Simulation summary

With r²SCAN, we obtain for Rh2HfIn (I4/mmm) an EFG V_zz (In) of -0.81 ×10²¹ V/m², an In-site field-gradient asymmetry parameter of 0.00, an abs(C_Q) for In of 15.1 MHz and a maximum indium nuclear quadrupole resonance (NQR) frequency of 2.52 MHz.
Calculations on orthorhombic tungsten cobalt boride (WCoB) (Pnma, #62) with r²SCAN yield an EFG V_zz (B) of -0.30 ×10²¹ V/m², a B-site field-gradient asymmetry parameter of 0.39, an abs(C_Q) for B of 0.298 MHz and a maximum boron nuclear quadrupole resonance (NQR) frequency of 0.153 MHz.
With r²SCAN, we obtain for monoclinic Pb₂NbO₂(SeO₃)₂Cl (P2₁, #4) an EFG V_zz (Nb) of -5.92 ×10²¹ V/m², a Nb-site field-gradient asymmetry parameter of 0.56, an abs(C_Q) for Nb of 45.8 MHz, a maximum niobium nuclear quadrupole resonance (NQR) frequency of 7.43 MHz, an EFG V_zz (Cl) of 2.66 ×10²¹ V/m² and a Cl-site field-gradient asymmetry parameter of 0.96.
Calculations on triclinic sodium mercury bromide (NaHgBr₃) (P1̄, #2) with r2SCAN+rVV10 yield an EFG V_zz (Na) of 0.39 ×10²¹ V/m², a Na-site field-gradient asymmetry parameter of 0.32, an abs(C_Q) for Na of 0.975 MHz and a maximum sodium nuclear quadrupole resonance (NQR) frequency of 0.496 MHz.
With r²SCAN, we obtain for tetragonal Ca₂Ir₄Ge₃As (P4̄m2, #115) an EFG V_zz (Ca) of 0.71 ×10²¹ V/m², a Ca-site field-gradient asymmetry parameter of 0.68, an abs(C_Q) for Ca of 0.702 MHz, a maximum calcium nuclear quadrupole resonance (NQR) frequency of 0.143 MHz, an EFG V_zz (As) of -6.35 ×10²¹ V/m² and an As-site field-gradient asymmetry parameter of 0.00.
With r2SCAN+U, we obtain for triclinic Zn₂Cr₅(PO₄)₆ (P1̄, #2) an EFG V_zz (Zn) of 7.73 ×10²¹ V/m², a Zn-site field-gradient asymmetry parameter of 0.60, an abs(C_Q) for Zn of 22.8 MHz and a maximum zinc nuclear quadrupole resonance (NQR) frequency of 6.45 MHz.
With r2SCAN+rVV10, we obtain for LiTlSnBr4 (P21/m) an EFG V_zz (Sn) of 8.11 ×10²¹ V/m² and a Sn-site field-gradient asymmetry parameter of 0.55.
With r2SCAN+rVV10, we obtain for orthorhombic TlGeI₃ (Pnma, #62) an EFG V_zz (Tl) of -2.59 ×10²¹ V/m², a Tl-site field-gradient asymmetry parameter of 0.52, an EFG V_zz (Ge) of -2.24 ×10²¹ V/m², a Ge-site field-gradient asymmetry parameter of 0.17, an abs(C_Q) for Ge of 10.6 MHz and a maximum germanium nuclear quadrupole resonance (NQR) frequency of 1.76 MHz.
Calculations on calcite-type CdCO₃ with r²SCAN yield an EFG V_zz (Cd) of -2.21 ×10²¹ V/m², a Cd-site field-gradient asymmetry parameter of 0.00, an EFG V_zz (C) of 2.95 ×10²¹ V/m², a C-site field-gradient asymmetry parameter of 0.00, an EFG V_zz (O) of 12.1 ×10²¹ V/m² and an O-site field-gradient asymmetry parameter of 0.98.
Calculations on orthorhombic Sr-Cu-Ga compound Sr₂CuGa₃ (Fmmm, #69) with r²SCAN yield an EFG V_zz (Cu) of 7.89 ×10²¹ V/m², a Cu-site field-gradient asymmetry parameter of 0.02, an abs(C_Q) for Cu of 42.0 MHz and a maximum copper nuclear quadrupole resonance (NQR) frequency of 21.0 MHz.
Calculations on Nb3Ru4Zn (I4/mmm) with r²SCAN yield an EFG V_zz (Ru) of 1.56 ×10²¹ V/m², a Ru-site field-gradient asymmetry parameter of 0.25, an abs(C_Q) for Ru of 17.3 MHz, a maximum ruthenium nuclear quadrupole resonance (NQR) frequency of 5.13 MHz, an EFG V_zz (Zn) of -0.13 ×10²¹ V/m² and a Zn-site field-gradient asymmetry parameter of 0.00.
Calculations on monoclinic C₄H₄N₆S₂ (C2/c, #15) with r2SCAN+rVV10 yield an EFG V_zz (S) of -29.5 ×10²¹ V/m², a S-site field-gradient asymmetry parameter of 0.58, an abs(C_Q) for S of 49.6 MHz and a maximum sulfur nuclear quadrupole resonance (NQR) frequency of 26.1 MHz.
Calculations on Ta6FeAs2 (P-62m) with r²SCAN yield an EFG V_zz (Fe) of -0.94 ×10²¹ V/m², a Fe-site field-gradient asymmetry parameter of 0.00 and an EFG V_zz (As) of -0.03 ×10²¹ V/m².
Calculations on cubic iron tin arsenide (Fe₄SnAs₁₂) (Im3̄, #204) with r²SCAN yield an EFG V_zz (Fe) of 6.50 ×10²¹ V/m², a Fe-site field-gradient asymmetry parameter of 0.00, an EFG V_zz (Sn) of 0.00 ×10²¹ V/m², an EFG V_zz (As) of -15.9 ×10²¹ V/m², an As-site field-gradient asymmetry parameter of 0.58 and an abs(C_Q) for As of 120 MHz.
Calculations on tetragonal Zr-Mn-Ag compound Zr₃Mn₂Ag (P4/mmm, #123) with r²SCAN yield an EFG V_zz (Mn) of -1.27 ×10²¹ V/m², a Mn-site field-gradient asymmetry parameter of 0.00, an abs(C_Q) for Mn of 10.1 MHz, a maximum manganese nuclear quadrupole resonance (NQR) frequency of 3.04 MHz, an EFG V_zz (Ag) of -6.73 ×10²¹ V/m² and an Ag-site field-gradient asymmetry parameter of 0.00.
Calculations on orthorhombic titanium gallium oxide (Ti₃GaO) (Cmcm, #63) with r²SCAN yield an EFG V_zz (Ga) of 7.80 ×10²¹ V/m², a Ga-site field-gradient asymmetry parameter of 0.48, an abs(C_Q) for Ga of 32.3 MHz, a maximum gallium nuclear quadrupole resonance (NQR) frequency of 16.7 MHz, an EFG V_zz (O) of 1.33 ×10²¹ V/m² and an O-site field-gradient asymmetry parameter of 0.89.